| formula | system | functional | net spin within the atom's Voronoi cell [electrons] |
|---|---|---|---|
| 4H-silicon carbide | H_i-Cl_C pair, 4H polytype, charge -1, spin 1/2, on the hexagonal site of C, about C1 symmetry, nucleus: Si with 4 C at 1.89 to 1.91 Å and 1 Si at 2.64 Å, 2.64 Å from the atom with the most spin | PBEsol on HSE06 geometries | 0.052 |